We ran rev-vdW-DF2 on the band of the bend of OH bonded to Si (mixed with the motion of the slab's own bonds; Si-O stretch of OH bonded to Si; the 2nd highest in wavenumber of 3 such; one mode per cell) at the reacting site before the step O-H* + SiMe3(NMe2) → O-SiMe2(NMe2)* + CH4 on amorphous SiO2 slab bearing 4.1 OH per square nanometer of surface (supercell cross-section 1.5 nm²) (remark: not checked against measurements; one small patch, and a learned potential made the glass; less sure, as it couples to atoms that were held) and found that its IR band intensity per simulation cell (electric field along the surface normal) is 62 km/mol.
We ran PBEsol on the band of the antisymmetric N-H stretch of hydrogen-bonded NH2 bonded to Ru and Si (one mode per cell) at the reacting site after the step Ru(chd)(CO)3 → Ru(chd)(CO)2* + CO (chd = 1,3-cyclohexadiene) on β-Si3N4(0001) functionalized with NH2 at 6.0/nm² and NH at 6.0/nm² (supercell cross-section 1.5 nm²) (remark: not checked against measurements; the product may have lower forms) and found that its IR band intensity per simulation cell (electric field along the surface normal) is 0.0 km/mol.
We ran rev-vdW-DF2 on the band of the bend of OH bonded to Mo (mixed with the torsion of OH bonded to Mo; one mode per cell) at the reacting site after the step O-MoO2Cl* + H2O → O-MoO2(OH)* + HCl (earlier: MoO2Cl2 binds at O-H and loses Cl as HCl) on amorphous InGaZnO4 slab bearing 6.9 OH per square nanometer of surface (supercell cross-section 1.2 nm²) (remark: not checked against measurements; one small patch, and a learned potential made the glass; the product may have lower forms) and found that its IR band intensity per simulation cell (electric field along the surface normal) is 15 km/mol.
We ran r²SCAN+rVV10 on the band of the antisymmetric Ru-O stretch of O bonded to three Ru (3 modes per cell) at the reacting site after the step RuO4 → RuO3* + O* on pristine Ru(0001) slab (supercell cross-section 1.0 nm²) (remark: not checked against measurements; the product may have lower forms) and found that its IR band intensity per simulation cell (electric field along the surface normal) is 0.5 km/mol.
When the band of the antisymmetric deformation of CH3 bonded to Ir (2 modes per cell) at the reacting site before the step Me* → CH2* + H* (earlier: Me is adsorbed alone) on bare Ir(111) (1.0 nm² cell) is calculated with rev-vdW-DF2 (remark: not checked against measurements), the IR band intensity per simulation cell (electric field along the surface normal) is 0.0 km/mol.
We ran PBEsol on the band of the C-H stretch of CH3 bonded to N (the lower in wavenumber of 2 such; one mode per cell) at the reacting site after the step HfCp(NMe2)3 → Hf(C5H5)(NMe2)2* + NMe2* on bare Si(100), with buckled dimers (p(2×2)) (1.2 nm² cell) (remark: not checked against measurements; the product may have lower forms) and found that its IR band intensity per simulation cell (electric field along the surface normal) is 0.0 km/mol.
When the band of the bend of OH bonded to two Al (mixed with the bend of OH bonded to two Al and Hf; the 3rd highest in wavenumber of 3 such; one mode per cell) at the reacting site before the step O-H* + (O)2HfCl2* → (O)3HfCl* + HCl (earlier: HfCl4 binds at O-H and loses Cl as HCl, then the grafted group loses Cl as HCl to another O-H) on hydroxylated α-Al2O3(0001) surface with 15.3 bridging OH groups per nm² (supercell cross-section 1.4 nm²) is calculated with rev-vdW-DF2 (remark: not checked against measurements), the IR band intensity per simulation cell (electric field along the surface normal) is 2.2 km/mol.
When the band of the symmetric Ru-C stretch of CH bonded to two C and Ru (one mode per cell) at the reacting site after the step O-H* + RuCp2 → O-Ru(C5H5)* + CpH on hydroxylated monoclinic HfO2(-111), with 2.3 terminal OH and 2.3 bridging OH per nm² (1.3 nm² cell) is calculated with rev-vdW-DF2 (remark: not checked against measurements; the product may have lower forms), the IR band intensity per simulation cell (electric field along the surface normal) is 2.0 km/mol.